DFT results

## hexagonal HfWN2 (space group P-6m2, #187)
r2SCAN results
density of states within about 0.2 eV of the Fermi level: 0.284 states/eV per atom
mean Fermi velocity: 2.715 10⁵ m/s

## rutile niobium dioxide (space group P42/mnm, #136), at 6 GPa
SCAN results
density of states within about 0.2 eV of the Fermi level: 0.428 states/eV per atom

## orthorhombic TaTi2VSi4 (space group Pmm2, #25)
PW91 results
density of states within about 0.2 eV of the Fermi level: 0.583 states/eV per atom

## AgCuNiSn (space group F-43m)
r2SCAN results
density of states within about 0.2 eV of the Fermi level: 0.374 states/eV per atom
mean Fermi velocity: 8.914 10⁵ m/s

## trigonal PtNi2 (space group P-3m1, #164)
PBEsol results
density of states within about 0.2 eV of the Fermi level: 1.581 states/eV per atom
mean Fermi velocity: 2.821 10⁵ m/s
spin polarisation near the Fermi level: -74.38 %
largest spin moment on one atom: 0.714 μB
Drude plasma energy (mean over directions): 6.851 eV
Drude plasma energy (in the basal plane): 7.061 eV

## perovskite-type YRh3B (space group Pm-3m)
SCAN results
density of states within about 0.2 eV of the Fermi level: 0.660 states/eV per atom

## rhombohedral TiTa2Nb2N5 (space group R3m, #160), at 8 GPa
r2SCAN results
density of states within about 0.2 eV of the Fermi level: 0.428 states/eV per atom

## orthorhombic NbRuO4 (space group Cmmm, #65), +0.5% biaxial strain in the (010) plane
r2SCAN results
remark: doubtful: the average over energy may be far from the value at the Fermi level itself, and can even change the other way
density of states within about 0.2 eV of the Fermi level: 0.586 states/eV per atom

## TiCrCo4 (space group F-43m), -0.75% biaxial strain in the (001) plane
PBE results
density of states within about 0.2 eV of the Fermi level: 1.450 states/eV per atom
spin polarisation near the Fermi level: -9.99 %
largest spin moment on one atom: 2.384 μB
energy relative to the unstrained cell: 1.258 meV/atom
mean in-plane stress, positive in tension: -1.876 GPa

## monoclinic AgGaTe2 (silver gallium telluride) (space group C2/m, #12)
PBE results
remark: doubtful: it relaxed to a cell whose proportions differ from the given one's by over 8%
density of states within about 0.2 eV of the Fermi level: 0.554 states/eV per atom
mean Fermi velocity: 6.506 10⁵ m/s

## hexagonal TaRuN2 (space group P-6m2, #187)
TPSS results
density of states within about 0.2 eV of the Fermi level: 0.959 states/eV per atom
mean Fermi velocity: 2.501 10⁵ m/s

## cubic V2Ni (space group Fm-3m, #225)
r2SCAN results
density of states within about 0.2 eV of the Fermi level: 1.823 states/eV per atom
mean Fermi velocity: 2.360 10⁵ m/s